DFT (PBEsol) run on InN in F-43m, -2.4% biaxial strain in the (001) plane finished: density ρ = 7.054 g/cc, average distance from each atom to its closest neighbor = 2.145 Å, d_min(N–first shell) = 2.145 Å, maximum distance from N to its first-shell neighbors = 2.145 Å, lattice strain Δd/d0 of the (001) planes = 3.132 % [experiment: unstrained InN (cubic, F-43m): density 6.97 g/cm³ (X-ray)]
DFT (PBE) run on Al3BP4 in P-43m finished: density ρ = 2.440 g/cc, average distance from each atom to its closest neighbor = 2.178 Å, length of lattice vector a = 5.275 Å, d_avg (P site to first-shell neighbours) = 2.064 Å